Simulation summary

Calculations on a V_Ge^{0} center (site 3 of 3) in Mo2Ge3 (C2/m, no. 12) (in the molybdenum-rich limit, using a cell of 30 atoms) with r²SCAN yield a formation enthalpy of 2.6 eV.

With vdW-DF-cx, we obtain for a neutral Zn-on-Cd antisite in CdZn2S3 (Imm2) (30-atom cell, from the pure elements) (remark: doubtful: it includes the strain energy of another functional's geometry) a formation enthalpy of -0.3 eV.

With HSE06, we obtain for a V_S^{0} center (site 4 of 4) in PbSnS2 (C2/m, no. 12) (48-atom host supercell, chemical potentials taken from the elemental phases) (remark: doubtful: it includes the strain energy of another functional's geometry) a formation enthalpy of 1.7 eV.

Calculations on a V_B^{0} center in Ta2FeB2 (P4/mbm, no. 127) (30-atom host supercell, chemical potentials taken from the elemental phases) with HSE06 (remark: doubtful: it includes the strain energy of another functional's geometry) yield a formation enthalpy of 3.3 eV.

With PET-OMAD-S (machine-learned potential), we obtain for a neutral Ag vacancy (site 2 of 4) in Ag9Ga2Sn (P4/mmm) (24-atom cell, from the pure elements) a formation enthalpy of 0.6 eV.

Calculations on a neutral Ge-on-Si antisite in Sr2AgGeSi2 (Fmmm) (24-atom cell, from the pure elements) with HSE06 (remark: doubtful: it includes the strain energy of another functional's geometry) yield a formation enthalpy of -0.1 eV.

With r2SCAN+rVV10, we obtain for a V_C^{0} center (site 1 of 2) in Ti8C3N2 (C2/m, no. 12) (26-atom host supercell, chemical potentials taken from the elemental phases) a formation enthalpy of 2.7 eV.

Calculations on a V_Ga^{0} center in Ba3GaO5 (I4/mcm, no. 140) (36-atom host supercell, chemical potentials taken from the elemental phases) with r2SCAN+rVV10 yield a formation enthalpy of 6.1 eV.

Calculations on an O_i^{0} center in Ba2ScTaO6 (P4/mmm, no. 123) (40-atom host supercell, chemical potentials taken from the elemental phases) with HSE06 (remark: doubtful: it includes the strain energy of another functional's geometry) yield a formation enthalpy of 1.0 eV.

With PBEsol, we obtain for a neutral La interstitial in La3Ir4P4 (Immm) (33-atom cell, from the pure elements) a formation enthalpy of 4.4 eV.

With r²SCAN, we obtain for a neutral N-on-Zn antisite (4-fold site) in Zn2GeSiN4 (Pm) (32-atom cell, from the pure elements) a formation enthalpy of 5.3 eV.

With PBEsol, we obtain for a Mo_Si^{0} center in MoRu2Si (P4/mmm, no. 123) (32-atom host supercell, chemical potentials taken from the elemental phases) a formation enthalpy of 2.3 eV.